| formula | space group | theory | formation energy from the elements [eV/atom] |
|---|---|---|---|
| ZrTi2AuN | P4/mmm | r2SCAN meta-GGA | -1.1 |
| tetragonal NbO(PO$_4$) | - | r2SCAN meta-GGA | -2.7 |
| orthorhombic Ca$_2$Mg$_3$In$_5$ | No. 72 | r2SCAN meta-GGA | -0.3 |
| MnGa2I2Br6 | C2/m | r2SCAN+U+rVV10 | -0.9 |
| orthorhombic C$_{10}$H$_{10}$BiN$_{11}$ | No. 36 | r2SCAN+rVV10 | 0.2 |
| monoclinic Y$_6$As$_2$PSe$_3$ | No. 12 | r2SCAN meta-GGA | -2.0 |
| orthorhombic Y(NH$_3$)(BH$_4$)$_3$ | No. 36 | r2SCAN+rVV10 | -0.4 |
| LaIr2Al9 | I41/amd | r2SCAN meta-GGA | -0.6 |
| monoclinic Ba$_5$P | No. 12 | r2SCAN meta-GGA | -0.4 |
| CaAl2S4 | Cccm | r2SCAN meta-GGA | -1.6 |
| monoclinic Na$_2$BiInSe$_4$ | No. 10 | r2SCAN+rVV10 | -0.9 |
| triclinic C$_8$H$_{21}$Cl$_2$NOPdS$_2$ | No. 2 | r2SCAN+rVV10 | -0.3 |
| orthorhombic Mg$_2$Rh$_3$Sb | No. 65 | r2SCAN meta-GGA | -0.6 |
| Ba6As2NSe | P21/c | r2SCAN+rVV10 | -1.3 |
| rhombohedral Ti$_2$Co$_2$Sn | No. 166 | r2SCAN meta-GGA | -0.3 |
| monoclinic Sr$_2$CaPuO$_6$ | No. 14 | r2SCAN meta-GGA | -3.1 |
| Ni3PdCu | C2/m | r2SCAN meta-GGA | 0.0 |
| trigonal Rb$_3$Mg$_2$PuCl$_9$ | No. 164 | r2SCAN+U | -2.2 |
| rhombohedral Sc$_2$NS | No. 166 | r2SCAN meta-GGA | -2.1 |
| monoclinic K$_2$TbTmTe$_4$ | No. 10 | r2SCAN+rVV10 | -1.6 |
| rhombohedral RbPuF$_6$ | No. 148 | r2SCAN meta-GGA | -3.4 |
| DyZnIn | P63/mmc | r2SCAN meta-GGA | -0.5 |
| monoclinic Ag$_2$TeS$_3$ | No. 15 | r2SCAN meta-GGA | 0.0 |
| monoclinic HfTi$_2$Ni$_4$As$_4$ | No. 6 | r2SCAN meta-GGA | -0.8 |
| cubic Rh$_2$HfAl | No. 225 | r2SCAN meta-GGA | -1.1 |
| monoclinic Rb$_3$SmEr$_2$S$_6$ | No. 12 | r2SCAN+rVV10 | -2.2 |
| tetragonal CsTcCoP$_2$ | No. 119 | r2SCAN meta-GGA | -0.6 |
| K4BiPu3O12 | I4/mmm | r2SCAN meta-GGA | -2.4 |
| orthorhombic ZrCrSi$_2$ | No. 55 | r2SCAN meta-GGA | -0.6 |
| orthorhombic LaZnInSe$_3$ | No. 62 | r2SCAN+rVV10 | -1.3 |
| Ru2ZnSi2 | P4/mbm | r2SCAN meta-GGA | -0.4 |
| orthorhombic BaGd$_2$CuO$_5$ | No. 62 | r2SCAN+U | -3.0 |